At the DFT (PBEsol) level, VGeO4 [Pmmn] shows a G_Hill of 119.8 GPa, a Hill Young's modulus EH of 307.7 GPa, a largest normal-mode wavenumber at the simulation cell's Brillouin-zone center of 767.1 cm⁻¹, a maximum atom-resolved spin moment of 0.854 μB, an energy per atom referenced to the I41md atomic arrangement of 0.688 meV/atom and a VRH Poisson's ratio of 0.284. According to DFT (r2SCAN), Al3MnSr [Pm-3m, cubic] has a G_Hill of 44.71 GPa, a Hill Young's modulus EH of 111.8 GPa, a stiffness matrix element C11 of 216.6 GPa, a stiffness matrix element C12 of 3.76 GPa, a stiffness matrix element C44 of 22.76 GPa and a VRH Poisson's ratio of 0.251. At the PET-OMat-S (machine-learned potential) level, Hg2Mg3S8Zn3 [P3m1, trigonal] shows a G_Hill of 21.41 GPa, a Hill Young's modulus EH of 57.13 GPa, a stiffness matrix element C11 of 85.60 GPa, a stiffness matrix element C12 of 43.46 GPa, a stiffness matrix element C13 of 39.44 GPa and a stiffness matrix element C33 of 101.8 GPa. At the hybrid DFT (HSE06) level, BiFeO6SnSr [R3, rhombohedral] (cell parameters taken from SrBiFeTiO6) shows a G_Hill of 76.29 GPa, a Hill Young's modulus EH of 199.7 GPa, a stiffness matrix element C11 of 299.7 GPa, a stiffness matrix element C12 of 161.7 GPa, a stiffness matrix element C13 of 104.8 GPa and a stiffness matrix element C33 of 247.8 GPa.